1. Tl2CuZnScSe4 [R3m]: HSE calculated energy band gap 0.69 eV
2. Ti2PoO6 [Pbcn]: HSE calculated energy band gap 3.89 eV
3. Pb2Al2O5 [Pbcn]: HSE calculated energy band gap 4.10 eV
4. Ca4HoO(BO3)3 [Cm]: r²SCAN (remark: 4f levels left out) calculated energy band gap 5.13 eV
5. BaSrHgGe [F-43m]: HSE calculated energy band gap 0.16 eV
6. metaboric acid [P1]: r2SCANh calculated energy band gap 8.47 eV
7. AgMg2InTe4 [I-42m]: r2SCAN+rVV10 calculated energy band gap 1.64 eV
8. Mg5ZrTa2N8 [P-1]: HSE calculated energy band gap 1.90 eV
9. CuAuAl2O4 [P-6m2]: r2SCAN+U calculated energy band gap 1.31 eV
10. Tl5VO5 [P1]: HSE calculated energy band gap 1.99 eV
11. Ag2CdGeTe4 [I-42m]: r²SCAN (remark: without spin-orbit coupling) calculated energy band gap 0.09 eV
12. MgAl4SiP6 [I2_12_12_1]: HSE calculated energy band gap 2.18 eV
13. ThTiO4 [I4_1/a]: HSE calculated energy band gap 5.46 eV
14. Tl2TiO3 [Pnma]: r2SCAN+U calculated energy band gap 2.09 eV
15. CuTa3O8 [Ibam]: r2SCANh calculated energy band gap 2.24 eV
16. Pm7Mn9O28 [Cm]: r2SCAN+U (remark: 4f levels left out) calculated energy band gap 1.14 eV